[hybrid DFT (HSE06)] tetragonal Pb₂OF₂ (P4₂/nmc): calculated minimum direct band gap = 4.08 eV, calculated fundamental gap including spin–orbit effects = 3.61 eV
[r²SCAN+rVV10] Th2S3-type Ti2O3 (Pnma), neutral Ti vacancy, Ti-rich: defect formation energy = 3.93 eV
[the Wannier-Mott model (on r²SCAN's masses and permittivity)] 6H-SiC (P63mc) (remark: by the Wannier-Mott model): calculated exciton binding energy included in the optical gap = 0.09 eV
[DFT (r2SCAN)] hexagonal LaRh₃PtB (P6/mmm): mean atomic volume = 15.9 Å3/atom
[r²SCAN+rVV10] SrCu2GeS4 (P3221), (01-11) surface (remark: may be polar): surface energy = 0.74 J/m^2
[hybrid DFT (HSE06)] layered perovskite lanthanum dititanate (P2₁): calculated electronic band gap = 4.45 eV; vs measured: optical gap = 4.0 eV
[r²SCAN+DMFT at 600 K with a fixed double counting] Mn2FeRh (F-43m), double counting: fixed, kelvin: 600: magnetic-ion share of the DMFT DOS at the gap edge where that share is smaller (0 if gapless or if a wide band sets the gap) = 0.00 %
[DFT (r2SCAN)] tetragonal Pt₄Zn₃Al (I4/mmm), (114) slab: electron work function = 5.02 eV
[r²SCAN+rVV10] rhombohedral RbBiS₂ (R3̄m): modulus of rigidity (G) = 25 GPa, E = 63 GPa
[DFT (r2SCAN)] tetragonal Ti₃Ni₂Zn₃ (P4/mmm): mean atomic volume = 14.1 Å3/atom
[DFT (r2SCAN)] Mg2Ag3Ga3 (Pmmm): crystallographic density Dx = 6.95 g/cm³, formation energy with respect to competing phases = 41 meV per atom, cohesion energy = 2.65 eV atom⁻¹, DOS(EF) = 0.29 per eV per atom
[DFT-PBEsol] tetragonal magnesium germanium arsenide (I4̄2d), (100) slab: surface energy = 0.70 J/m^2
[r²SCAN+rVV10] FeSi2 (P6222), no spin: formation energy per atom = 0.07 eV atom⁻¹; vs measured: FeSi2 (β-lebeauite, Cmce): formation enthalpy = -19.4 kcal/mol (298 K)
[r²SCAN+U] monoclinic Bi₇Cu₁₆VO₃₂ (C2): mean atomic volume = 11.2 Å3/atom
[DFT (r2SCAN)] orthorhombic ZrTa₂C (Cmmm), Be interstitial defect: interstitial beryllium binding energy = -1.88 eV, ΔV_rel(Be_i) = 10.6 Å³, change in total magnetic moment of the cell on adding one Be atom = 0.00 μB
[HSE06 with spin-orbit coupling where it matters, over all directions] orthorhombic Ge₂N₃H (Cmc2₁): effective mass of electrons = 0.32 m_0